ωB97X-D3(BJ) gives the abstraction Ti(CH₃)Cl₃(g) + CH₃(g) → Ti(CH₃)Cl₂(g) + CH₃Cl(g) a Hirshfeld partial charge on the Ti atom of the first product of 0.52 e, an interatomic distance R(C-Cl) of the newly created bond in the second product of 1.77 angstrom, a Mayer's bond order for the new carbon-chlorine bond in the second-listed product of 0.97 and a Hirshfeld (stockholder) charge on the second product's C atom of -0.08 e.